Simulation summary

Calculations on La2MoO6 (No. 142) with r2SCAN yield a net magnetic moment μ of 0.00 μ_B/atom.
Calculations on Cs2FeO4Tl (No. 20) with r2SCAN yield a ΔHf of -1.38 eV per atom.
Calculations on AlPt2Sc2 (No. 127) with r2SCAN yield a ΔHf of -1.12 eV per atom.
Measurements on LuAlO3 (perovskite, Pnma) find a density of 8.34 g/cm³ (single crystal). With HSE06, we obtain for LuAlO3 (P63/mmc) a calculated lowest direct bandgap of 5.39 eV and a calculated density of 7.30 g/cc.
With PBE, we obtain for CsSbCl6 (C2/c) a calculated Eg of 1.93 eV.
With r2SCAN, we obtain for Ni3Zn (No. 139) a calculated Eg of 0.00 eV.
Calculations on F6LiRb2Ti (No. 225) with r²SCAN+U yield a ΔHf of -3.38 eV per atom.
Calculations on Ca2FeO4 (No. 61) (double counting: following, kelvin: 600) with PBEsol+DMFT at 600 K yield a magnetic-ion contribution to the states at the poorer edge of that gap of 0.0 %.
With r2SCAN, we obtain for Be2N2Zn (No. 164) a calculated density of 4.45 g/cc and a cohesive energy of 4.45 eV per atom.
With r2SCAN, we obtain for Mg3Ni2In12 (I4/mmm) a calculated density of 6.76 g/cc, an energy relative to competing phases of 62 meV atom⁻¹, a cohesive energy of 2.61 eV per atom and a DOS at the Fermi level of 0.41 per eV per atom.
With r2SCAN, we obtain for Os2P3Pa3Rh (No. 187) a calculated density of 12.86 g/cc, an energy relative to competing phases of 8 meV atom⁻¹, a cohesive energy of 6.74 eV per atom and a DOS at the Fermi level of 0.59 per eV per atom.
Calculations on Cs4F5K (No. 166) with HSE06 yield a ΔHf of -2.69 eV per atom.